Task: estimate the RPBE//rev-vdW-DF2 result for Ir(100) with adsorbed CH3C(CH)(O)O (remark: the same calculation in rev-vdW-DF2 missed its lab check).
Answer: formation energy (gas-phase references: CH4, H2O, H2) 4.59 eV

Q: What does ωB97X-D3(BJ) give for the gas-phase reaction Hf(CH3O)3Cp + Si(OH)3(Si(OH)3) → Hf(Si(OH)3)(CH3O)2Cp + Si(OH)3(OCH3) (second reactant: a molecular model of an oxygen vacancy, which is an Si-Si bond; surface modeled: silica)?
A: The interatomic distance R(Hf-Si) of the newly created bond in the first product is 2.70 Å, the Mayer bond order (MBO) of the newly formed Hf–Si bond in the first product is 0.90, the Hirshfeld stockholder charge on the first product's hafnium atom is 0.59 e, the Si-O bond length in the second product (bond formed by the reaction) is 1.63 Å, the MBO of the newly formed Si–O bond in product 2 is 1.20 and the Hirshfeld partial charge q(Si) in the second product is 0.56 e.

Q: What does CCSD(T)//ωB97X-D3(BJ) give for the gas-phase silylation CoCl2 + Si2H6 → Co(SiH3)Cl + SiH3Cl (remark: not checked against measurements)?
A: The ΔH of reaction at 298 K is 54.4 kJ mol⁻¹.

Task: estimate the r2SCAN meta-GGA result for the (111) surface of gallium oxide (space group No. 12) (β-gallia-type structure, axes b < c < a, β = 104°, 17.9 Å slab, relaxed in the 1×1 cell, cut between atomic planes 1.16 Å apart, with O outermost on both sides, on one of the slab's two faces, for the O atom 0.16 Å below the outermost atom) (remark: a lower structure may be missing).
Answer: outward displacement from the ideal bulk position 0.01 Å, in-plane displacement from the bulk position 0.31 Å, QTAIM atomic charge -1.22 e and minimum O-Ga distance 1.814 Å

Task: estimate the r2SCAN on r2SCAN+rVV10 geometries result for a surface N atom (bonded to 3 Ga, and to Cl of the adsorbate; level with the adsorbate-free surface's top heavy atom) beside reacted Cl2 (split into Cl (on N) and Cl (on Ga)) on clean GaN(10-10) (at a coverage of 1.01/nm²) (remark: other products may be lower).
Answer: ground-state q_Bader(N) -1.11 e

Q: What does rev-vdW-DF2 give for interstitial N beneath the mixed Si/Ti-terminated (131) surface of C54 TiSi2 (axes a < b < c, the most weakly bound atom of an adsorbed layer of 5.4 N atoms/nm² (4 per cell), with the others left on the surface, most stable site up to 2.15 Å deep) (remark: this method missed its lab check on pure metals; metastable, as a structure with a displaced host atom lies lower)?
A: The ΔE vs. N(ads) is 0.90 eV.

Task: estimate the r2SCAN with a full core hole result for an O atom (of a hydroxyl; neighbours Ga at 1.88 Å (which has 4 O), Zn at 1.96 Å (4 O); H at 0.993 Å; 0.99 Å from the defect) at interstitial H (charge +1; as a hydroxyl; nearest metals Zn at 2.4 Å, Ga at 2.4 Å, Zn at 2.5 Å, Zn at 2.7 Å and Ga at 2.9 Å) in amorphous Ga-Zn oxide (Ga:Zn = 1:2) (1 eV broadening, energy scale calibrated to ZnO's measured peak) (remark: such values missed their lab check; a learned potential made the glass).
Answer: leading-edge position of the O K-edge XAS at σ_abs = 0.25 Mb 533.87 eV, O K-edge XAS centroid (528–548 eV) 539.74 eV, O K-edge XANES peak energy (peak 1 of 2) 536.1 eV and absorption peak position E_peak at the O K edge (peak 2 of 2) 538.7 eV

Q: What does HSE06 hybrid DFT give for Al on Hf's site next to Al on Hf's site in HfO2 (space group Pca21) (charge -1, spin 1/2, about C1 symmetry, nucleus: Hf with 7 O at 2.05 to 2.31 Å, 3.56 Å from the atom with the most spin) (remark: this charge is never the stable one; the electron may be partly the host's own)?
A: The ∫(ρ↑ − ρ↓) dV over the atom's Voronoi cell is 0.000 electrons.

Task: estimate the HSE06 ΔSCF on r2SCAN+rVV10 geometries result for a C atom (in C3H9NOZr; bonded to 3 H and C) of the adsorbed product of the step (O)2Zr(NEtMe)2* + H2O → (O)2Zr(NEtMe)(OH)* + HNEtMe (earlier: Zr(NEtMe)4 binds at O-H and loses NEtMe as HNEtMe, then the grafted group loses NEtMe as HNEtMe to another O-H) on hydroxylated monoclinic ZrO2(-111), with 4.5 bridging OH per nm² (coverage 0.75 per nm²) (remark: not checked against measurements; the product may have lower forms).
Answer: C 1s XPS binding-energy shift relative to C bonded to 3 H and C in gaseous tetrakis(ethylmethylamido)zirconium (TEMAZ) -0.60 eV

Q: What does r2SCAN+rVV10 give for a 6-layer stack of WS2 in AbA BcB AbA BcB CaC AbA stacking (stacking sequence read from the bottom up, capital letters denote anions) (remark: not checked against measurements)?
A: The wavefunction weight on layer 5 from the bottom at the conduction band edge Ec is 7 % and the wavefunction weight on layer 6 from the bottom at the conduction band edge Ec is 1 %.

Task: estimate the PBE0-D3(BJ)//ωB97X-D3(BJ) result for the gas-phase ligand exchange Co(Me-amd)2 + AlH3 → CoH(Me-amd) + AlH2(Me-amd) (Me-amd: N,N'-dimethylacetamidinate) (remark: not checked against measurements).
Answer: ΔH of reaction at 298 K -61.4 kJ mol⁻¹

Q: What does LC-ωPBE-D3(BJ)/SMD//B3LYP-D4 give for H2SO5 oxidation of the Si–H bond in Si(OSiH3)2(SiH3)-H in water (cluster model of native oxide on Si) (nonconcerted oxidation, 3 additional explicit H₂O, 1 M preformed etchant complex) (remark: this method missed its lab check; a structure keeps a stray imaginary mode)?
A: The G(adduct intermediate) − G(separated reactants) at 25 °C is 61.2 kJ mol⁻¹.

Q: What does LAK on r2SCAN geometries give for an O atom (bonded to 2 Ga and 1 Zn; 3.10 Å from the defect) at an O vacancy (charge +2; the missing O was bonded to 1 In and 2 Ga; nearest metals Ga at 2.3 Å, Ga at 2.4 Å, In at 2.6 Å, Zn at 2.8 Å and Ga at 3.1 Å) in amorphous In-Ga-Zn oxide (In:Ga:Zn = 2:3:1) (remark: such values missed their lab check; a learned potential made the glass; includes a lasting rearrangement of the glass; the sign means little, as η is near 1)?
A: The ¹⁷O quadrupolar coupling constant C_Q is -3.83 MHz.

Q: What does r2SCAN meta-GGA give for Zn on Si's site next to interstitial Fe in diamond cubic Si (space group Fd-3m) (in its lowest form at each charge)?
A: The relaxation volume ΔV_rel of the 0 charge state is 5.0 Å^3, the slope of the defect formation energy versus biaxial strain in the (001) plane (tensile positive) for charge state 0 is -38 meV/%, the rate of change of the formation energy with uniaxial-stress tensile strain along [110], q = 0, lowest value over orientations is -37 meV/% and the strain derivative of the defect formation energy for uniaxial stress along [110] (tensile strain positive), charge state 0, maximum over defect orientations is 0 meV/%.

Task: estimate the HSE06 ΔSCF result for a Si atom (bonded to 2 O at 1.57 to 1.67 Å, 1 N at 1.80 Å and 1 Si at 2.37 Å; 1.5 Å from the defect's centre; 1.0 Å into the amorphous SiO2 from the interface at the N face (000-1) of GaN) at an O vacancy (charge 0; 1.3 Å into the amorphous SiO2 from the interface at the N face (000-1) of GaN) in a stack of SiO2/GaN system (polar GaN orientations) (remark: atoms' shifts narrowly missed their lab check; one small model of the interface; the frozen core made Si's shifts 12% too large in test molecules).
Answer: core-level shift (CLS) of Si 2p from its mean binding energy inside the pristine (defect-free) amorphous SiO2 -1.61 eV

Task: estimate the DD-PBE0 on r2SCAN geometries result for an additional iridium atom in the amorphous Sc2O3 matrix (charge state +1, EF at midgap, averaged over the lowest-energy site of each cell) (remark: not checked against measurements; a learned potential made the glass).
Answer: solution energy relative to a free Ir atom -3.95 eV

Q: What does ωB97M-V/C-PCM//B3LYP-D4 give for the aqueous cleavage of the Si-N bond of Si(NHSiH3)(NH2)2-NH2 (a cluster model of silicon nitride) by F⁻ with NH4⁺ (3 further explicit waters, etchant at 1 mol/L, its parts already together, an alternative to the lowest path found, associative path) (remark: this method missed its lab check; ωB97M-V's Si-N barriers are far below those from measured etch rates)?
A: The Δ‡G at 25 °C (greatest increase from the reactants or any preceding local minimum) is 45.1 kJ mol⁻¹.

Q: What does r2SCAN+rVV10 give for Ruddlesden-Popper Ba4Zr3O10 ((001) film at -2% biaxial strain, space group Cmce, the ideal Ruddlesden-Popper cell's axes a ≤ b) (remark: not checked against measurements; the Ruddlesden-Popper cell can't hold tilts that may lower it)?
A: The a-axis lattice constant is 4.109 Å, the lattice parameter b is 4.109 Å, the c is 30.642 Å, the V/Z is 258.69 Å^3 and the average cation–anion–cation bond angle between linked octahedra is 171.7 deg.

Task: estimate the r2SCAN-D4/SMD//B3LYP-D4 result for the aqueous cleavage of the Hf-N bond of HfF3-NHHf(OH)3 (a cluster model of the oxidised surface of a nitride of Hf) by H2O2 (keeping its O-O bond) (3 further explicit waters, etchant at 1 mol/L, a path on which the metal first binds the new group) (remark: this method missed its lab check; includes the metal's uptake of water; the metal may hold too few waters; forms with a further bridge, which can be much lower, were left out).
Answer: ΔG(separated reactants → product complex) at 25 °C -262.9 kJ mol⁻¹

Q: What does LAK ΔSCF on r2SCAN geometries give for an O atom (bonded to 1 Al at 1.79 Å and 1 Ta at 1.87 Å with an angle of 144°; bonded to the added Al; 2.0 Å into the amorphous Ta2O5 from the electrode's outer plane) at Al on Ti's site (0.3 Å outside the electrode's outer plane) in a stack of amorphous Ta2O5 film with TiN(001) top and bottom electrodes and 5.2 × 10¹⁴ cm⁻² of extra oxygen (remark: atoms' shifts narrowly missed their lab check; one small model of the interface)?
A: The O 1s CLS vs. the same atom with the defect absent is 0.17 eV.

Q: What does r2SCAN+rVV10 give for the band of the Si-O stretch of OH bonded to Si (mixed with the motion of the slab's own bonds; 2 modes per cell) at the reacting site after the step O-HfI3* + H2O → O-HfI2(OH)* + HI (earlier: HfI4 binds at O-H and loses I as HI) on α-cristobalite SiO2(101) surface with 4.9 single silanol groups per nm² (1.6 nm² per periodic cell) (remark: such values missed their lab check in r2SCAN+rVV10; the product may have lower forms)?
A: The intensity-weighted centroid of the harmonic frequencies is 979 cm⁻¹ and the harmonic vibrational frequency upon H-to-D isotopic substitution is 954 cm⁻¹.

Task: estimate the ωB97M-V/SMD//B3LYP-D4 with 12 explicit outer waters result for the aqueous [Hf(H2PO4)2(H2O)6]²⁺ ion (dodecahedral, singlet, ligand bound by 2 phosphoryl O, protonated at phosphoryl O ×4; ligand, in any protonation state: phosphate).
Answer: sum of IAO charges on the outer-shell water molecules 0.86 e

Q: What does ωB97X-D3(BJ) give for the TS of the gas-phase protonolysis MoOCl3 + CH3CH(CH3)OH → MoO(CH3CH(CH3)O)Cl2 + HCl (on the S = 1/2 spin surface)?
A: The magnitude of ν_imag is 266 cm⁻¹, the overall charge on the first reactant's atoms by Hirshfeld (stockholder) partitioning is -0.01 e and the net unpaired spin population on the atoms from the first reactant is 0.95.

Task: estimate the TASK result for oxygen interstitial near the heterointerface of an amorphous HfO2 film on amorphous InGa3Zn2O8 (position 0.0 Å into a-HfO2 from interface 2, 2 O nearest neighbours at charge +2, 2 Hf + 1 In + 1 Zn nearest neighbours at charge -2) (remark: one site in one model; the glass itself may hold the carrier; includes a wider rearrangement of the stack; the defect moves or rebonds away from this site; not converged with the cell's size; the same calculation in HSE06 missed its lab check).
Answer: Fermi level above the amorphous InGa3Zn2O8 VBM at which charge states 0 and -2 have equal formation energy 0.66 eV